Computed values

We ran rSCAN on the Ru-Ni-Ag-Al compound RuNi2AgAl4 in R-3m, rhombohedral and found that its density of states N(E) averaged over approximately E_F ± 0.4 eV is 0.290 states/eV per atom.